{"compound": "CaPd2Al3", "space_group": "P6/mmm, hexagonal", "method": "DFT (r2SCAN)", "product of resistivity and electron mean free path along the least favourable axis [×10⁻¹⁶ Ω m²]": 11.7}
{"compound": "CaMgCo2Ge2", "space_group": "P-3m1, trigonal", "method": "DFT (r2SCAN)", "product of resistivity and electron mean free path along the least favourable axis [×10⁻¹⁶ Ω m²]": 124}
{"compound": "LaZnGa2Al", "space_group": "I-4m2", "method": "DFT (r2SCAN)", "product of resistivity and electron mean free path along the least favourable axis [×10⁻¹⁶ Ω m²]": 24.0}
{"compound": "Cr2CoIr", "space_group": "P4/mmm, tetragonal", "method": "DFT (r2SCAN)", "product of resistivity and electron mean free path along the least favourable axis [×10⁻¹⁶ Ω m²]": 6.99, "degree of spin polarization of the current [%]": -6}
{"compound": "LaAgGaAl2", "space_group": "Imm2, orthorhombic", "method": "DFT (r2SCAN)", "product of resistivity and electron mean free path along the least favourable axis [×10⁻¹⁶ Ω m²]": 27.9}
{"compound": "Sc8Co2Al", "space_group": "C2/m", "method": "DFT (r2SCAN)", "product of resistivity and electron mean free path along the least favourable axis [×10⁻¹⁶ Ω m²]": 76.5}
{"compound": "IrPtB", "space_group": "P21/m, monoclinic", "method": "DFT (r2SCAN)", "product of resistivity and electron mean free path along the least favourable axis [×10⁻¹⁶ Ω m²]": 11.3}
{"compound": "K3Pd2H4", "space_group": "Cmcm, orthorhombic", "method": "DFT (r2SCAN)", "product of resistivity and electron mean free path along the least favourable axis [×10⁻¹⁶ Ω m²]": 59.8}
{"compound": "LaMg6Ag4", "space_group": "P-6m2, hexagonal", "method": "DFT (r2SCAN)", "product of resistivity and electron mean free path along the least favourable axis [×10⁻¹⁶ Ω m²]": 19.3}
{"compound": "BaNiAl6", "space_group": "P4/mmm", "method": "DFT (r2SCAN)", "product of resistivity and electron mean free path along the least favourable axis [×10⁻¹⁶ Ω m²]": 31.9}
{"compound": "Mg2Ir", "space_group": "Cmcm, orthorhombic", "method": "DFT (r2SCAN)", "product of resistivity and electron mean free path along the least favourable axis [×10⁻¹⁶ Ω m²]": 22.5}
{"compound": "Ni3Pt4Zn", "space_group": "I4/mmm, tetragonal", "method": "DFT (r2SCAN)", "product of resistivity and electron mean free path along the least favourable axis [×10⁻¹⁶ Ω m²]": 12.5, "degree of spin polarization of the current [%]": 43}
{"compound": "Cs2HgCl", "space_group": "Cmcm, orthorhombic", "method": "r2SCAN+rVV10", "product of resistivity and electron mean free path along the least favourable axis [×10⁻¹⁶ Ω m²]": 483}
{"compound": "La2Ni3PtAs4", "space_group": "P-4m2, tetragonal", "method": "DFT (r2SCAN)", "product of resistivity and electron mean free path along the least favourable axis [×10⁻¹⁶ Ω m²]": 35.2}
{"compound": "Sc6SnSe3S2", "space_group": "C2/m, monoclinic", "method": "DFT (r2SCAN)", "product of resistivity and electron mean free path along the least favourable axis [×10⁻¹⁶ Ω m²]": 48.2}
{"compound": "Ag3SnSe2S2", "space_group": "C2, monoclinic", "method": "r2SCAN+rVV10", "product of resistivity and electron mean free path along the least favourable axis [×10⁻¹⁶ Ω m²]": 28.0}